At the r2SCAN level, orthorhombic Ga2PdSc2 in Amm2, No. 38 (on the lattice of Sc2NiGa2) shows an average nearest-neighbor distance ⟨d_NN⟩ of 2.616 Å and an average of the 9 shortest interatomic distances from the Pd site of 2.710 Å.
According to WC, tetragonal Zr3MgN4 in I4/mmm, No. 139 (remark: doubtful: it includes the strain energy of another functional's geometry) has an E_f of -1.77 eV/atom.
At the PBEsol level, cubic PtFe3 in Pm-3n, No. 223 (spins 120° order) shows an average nearest-neighbor distance ⟨d_NN⟩ of 2.397 Å.
At the r2SCAN level, rhombohedral In3BNAs3 in R3m, No. 160 shows an E_f of 0.47 eV/atom.